Crystal	Space group	System	Functional	Remark	Smallest-magnitude eigenvalue of the ¹⁰³Rh hyperfine tensor A [MHz]	Rhodium-103 principal hyperfine constant of middle magnitude [MHz]	Largest-magnitude eigenvalue of the ¹⁰³Rh hyperfine tensor A [MHz]	Core-polarisation contribution to A_iso(Rh-103) [MHz]
rutile SnO2	P42/mnm	Rh on Sn's site, charge +1, spin 1, about D2h symmetry, nucleus: Rh with 6 O at 1.94 to 1.96 Å, part of the defect and with the most spin	hybrid DFT (HSE06)	transition-metal guests' couplings missed their lab check; the orbital term is left out, and may be large	17.0	49.4	49.7	12.9